Simulation summary

| crystal | symmetry | method | remark | result |
|---|---|---|---|---|
| RbCsS | P42/mmc, tetragonal | r2SCAN meta-GGA | - | hole conductivity effective mass (directional harmonic mean) 2.159 mₑ |
| ZnCaSiTe4 | I-4, tetragonal | HLE17 | - | hole conductivity effective mass (directional harmonic mean) 1.077 mₑ |
| SnTiS2Te2 | C2, monoclinic | TM | - | hole conductivity effective mass (directional harmonic mean) 1.400 mₑ |
| Mg2SrSb2O8 | R-3, rhombohedral | r2SCAN meta-GGA | - | hole conductivity effective mass (directional harmonic mean) 2.709 mₑ |
| ZnGePAs | Cc | WC | - | hole conductivity effective mass (directional harmonic mean) 0.126 mₑ |
| IrRbSe2 | R-3m, rhombohedral | HLE17 | - | hole conductivity effective mass (directional harmonic mean) 1.007 mₑ |
| Sc2TaNbO8 | P2 | AM05 | doubtful | hole conductivity effective mass (directional harmonic mean) 2.754 mₑ |
| GaAl6P4As3 | R3m | TASK | - | hole conductivity effective mass (directional harmonic mean) 0.413 mₑ |
| TlCsGeCl5Br | Imm2, orthorhombic | r2SCAN meta-GGA | doubtful | hole conductivity effective mass (directional harmonic mean) 1.393 mₑ |
| Al2GaIn2As5 | I-4m2, tetragonal | r2SCAN meta-GGA | - | hole conductivity effective mass (directional harmonic mean) 0.157 mₑ; Hill-averaged shear modulus G_H 37.98 GPa; Hill-averaged Young's modulus 95.99 GPa; C11 126.3 GPa; C12 26.40 GPa |
| Rb2SrSnS4 | I-42m | TASK | doubtful | hole conductivity effective mass (directional harmonic mean) 2.407 mₑ |
| BiSbTe2Br2 | Pm | vdW-DF3-opt2 | - | hole conductivity effective mass (directional harmonic mean) 0.788 mₑ |
| Hf2Sn2Se5S3 | Cm | rVV10 | - | hole conductivity effective mass (directional harmonic mean) 0.728 mₑ; Hill-averaged shear modulus G_H 18.20 GPa; Hill-averaged Young's modulus 46.41 GPa; maximum phonon frequency at Γ (simulation cell) 291.9 cm^-1; enthalpy of mixing ΔH_mix from the P3m1 end members HfSnS4 and HfSnSe4 -5.113 meV per atom; Poisson's ratio ν_H in the Hill approximation 0.275 |
| Y2TeSeF2 | C2/m, monoclinic | EV93 | - | hole conductivity effective mass (directional harmonic mean) 0.389 mₑ |
| SbAlO2S | P4mm | LMBJ | - | hole conductivity effective mass (directional harmonic mean) 0.526 mₑ |
| Sn6AsP5 | Cm, monoclinic | SCAN+rVV10 | - | hole conductivity effective mass (directional harmonic mean) 0.203 mₑ; enthalpy of mixing ΔH_mix from the C2/m end members SnP and SnAs 1.44 meV per atom |